Calculations on Pt₇Se₈ (P-3m1) with rev-vdW-DF2 yield a total magnetic moment per atom of 0.00 μB/atom.

With HSE, we obtain for ordered NaMg₀.₅Cd₁.₅AlTe₄ (P-4) a volume of 34.7 Å³ per atom.

Calculations on ScS₂ (P-1) (temperature: 300) with Boltzmann equation in PET-MAD, on a structure that the potential relaxed and DFT didn't yield an average κL at room temperature (MLIP, BTE) of 4.19 W/(m K), a phonon thermal conductivity in the direction of highest conductivity at room temperature from Boltzmann transport calculations with an ML potential of 5.40 W/(m K), a smallest principal value of the MLIP-based BTE lattice thermal conductivity tensor at room temperature of 3.19 W/(m K), a max/min LTC anisotropy at room temperature (MLIP-BTE) of 1.69, a directionally averaged lattice thermal conductivity κL of the isotopically pure crystal at room temperature from the phonon BTE with an ML potential of 4.20 W/(m K) and an average phonon linewidth as a percentage of frequency at room temperature from a BTE calculation with a machine learning potential (MLP) of 2.03 %.

Calculations on YSc₃B₈ (P6/mmm) with r²SCAN yield a volume of 10.5 Å³ per atom.

With r2SCAN+rVV10, we obtain for the (10-14) facet of ordered MgSe₀.₅S₀.₅ (R-3m) a surface energy σ of 0.71 J/m2.

With r²SCAN, we obtain for Zr₂CN (P6₃/mmc) (spin-orbit: if heavy) a 300 K resistivity of 8-nm-wide square nanowires from r2SCAN, corrected for spin-orbit interaction where applicable of 42.9 μΩ-cm.

Calculations on cupric selenide (CuSe) (F-43m) with r²SCAN yield a bulk modulus B of 78 GPa.

With anisotropic Eliashberg theory in r2SCAN, we obtain for YScZr₂N₄ (R-3m) (spin-orbit: if heavy) a superconducting transition temperature from anisotropic Eliashberg theory in r2SCAN, including any correction for spin-orbit coupling of 2.1 K.

Calculations on TlNi₃ScHf₃Te₈ (Pm) with r²SCAN yield a total magnetic moment per atom of 0.00 μB/atom.

With r2SCAN+rVV10, we obtain for GeSiSe₃ (C2/m) a lattice thermal conductivity along the a axis at room temperature from the Boltzmann transport equation with r2SCAN of 3.39 W/(m K), a lattice thermal conductivity along the b axis at room temperature (BTE, r2SCAN) of 10.00 W/(m K), a lattice thermal conductivity along the c axis at room temperature (BTE, r2SCAN) of 0.79 W/(m K), a Λ50 at room temperature (phonon BTE, r2SCAN) of 21.7 nm, a mean κ_lat at room temperature with no phonon–isotope scattering (r2SCAN phonon BTE) of 4.93 W/(m K) and a r2SCAN BTE 4ph share of heat-carrying phonon scattering at room temperature of 9.0 %.

Calculations on Ta₃Si₂ (P4/mbm) with r2SCAN+rVV10 yield a volume of 15.5 Å³ per atom.

Calculations on the (01-15) facet of BeSi₂S (R3m) with r²SCAN (remark: may be polar) yield a surface energy σ of 1.04 J/m2.

Calculations on Mg₂SiSe₄ (I-4) with r²SCAN yield an electronic dielectric permittivity εel (r2SCAN meta-GGA) of 5.07.

Calculations on the (111) facet of LiGa₂Al (P4/mmm) with r²SCAN yield an electron work function of 4.04 eV.

Calculations on Mg₂Zr₂(TeO₆)(BO₃)₂ (C2) with r²SCAN yield a volume of 10.7 Å³ per atom.

With r²SCAN, we obtain for ordered Cs₁.₅Na₀.₅ReN₃ (Cc) a bulk modulus B of 23 GPa.

Calculations on TiRe₂O₆ (P-31m) with r²SCAN yield a shear elastic modulus of 138 GPa and a Young's modulus of 356 GPa.

Calculations on BaAu₂Bi₂ (I4/mmm) with G0W0 from r2SCAN yield a G0W0 electron lifetime at 2 eV of 17.3 fs, a G0W0 electron inelastic scattering length at 2 eV of 11.6 nm, a G0W0 electron inelastic scattering length at 5 eV of 1.7 nm, a τh at 2 eV (G₀W₀) of 6.7 fs and a hole λ_inel (2 eV, G₀W₀) of 3.8 nm.

Calculations on GaAl3Sb4 (P-43m) with r2SCAN+rVV10 yield a total magnetic moment per atom of 0.00 μB/atom.

Calculations on rubidium magnesium hydride (RbMgH₃) (P6₃/mmc) (temperature: 300) with Boltzmann equation in r2SCAN yield a κph anisotropy (most conductive over least conductive direction) at room temperature in r2SCAN of 12.3, a mean phonon Γ/ω (r2SCAN, 300 K) of 5.1 % and an off-diagonal fraction κOD/κL at room temperature (BTE, r2SCAN) of 3.00 %.

With r2SCAN+rVV10, we obtain for MgTe₉ (C2) a volume of 33.2 Å³ per atom.

With r²SCAN, we obtain for Rb₁₀Cu₂Cd₃Sn₃Sb₂ (Cmcm) a formation enthalpy of -0.30 eV atom⁻¹.

Calculations on CaLaAgSeS2 (Pnma) with r²SCAN yield a crystallographic density Dx of 5.07 g/cm^3, a formation energy with respect to competing phases of 50 meV/atom and a cohesive energy of the solid of 4.72 eV atom⁻¹.

With r2SCANh, we obtain for K2CdSnTeSeS2 (P1) (remark: without LO-TO splitting) a top zone-centre optical mode of 335 cm⁻¹.

Calculations on Ac₂O₂(O₂) (C2/m) with r²SCAN yield a volume of 17.7 Å³ per atom.

Calculations on sodium metaantimonite (NaSbO₂) (C2/c) with r²SCAN yield a crystallographic density Dx of 4.75 g/cm^3, a formation energy with respect to competing phases of 13 meV/atom and a cohesive energy of the solid of 3.94 eV atom⁻¹.

With HSE, we obtain for KSnSb (P3m1) a formation enthalpy of -0.37 eV atom⁻¹.

With r²SCAN, we obtain for Sc₂BO (Cmcm) a calculated bandgap of 0.00 eV.

Calculations on Sn₆SiO₈ (F-43m) with HSE yield a calculated smallest direct gap of 2.56 eV.

With r²SCAN, we obtain for TiVFe4Si2 (R-3m) (no spin) a bulk modulus B of 261 GPa.

Calculations on MgCdSb2 (P21/c) (temperature: 300) with Boltzmann equation in PET-MAD, on a structure that the potential relaxed and DFT didn't yield an average κL at room temperature (MLIP, BTE) of 1.27 W/(m K), a phonon thermal conductivity in the direction of highest conductivity at room temperature from Boltzmann transport calculations with an ML potential of 1.40 W/(m K), a smallest principal value of the MLIP-based BTE lattice thermal conductivity tensor at room temperature of 1.11 W/(m K), a max/min LTC anisotropy at room temperature (MLIP-BTE) of 1.26, a directionally averaged lattice thermal conductivity κL of the isotopically pure crystal at room temperature from the phonon BTE with an ML potential of 1.27 W/(m K) and an average phonon linewidth as a percentage of frequency at room temperature from a BTE calculation with a machine learning potential (MLP) of 3.60 %.

Calculations on MoAsTe₂ (P-3m1) with HSE yield a calculated smallest direct gap of 1.44 eV.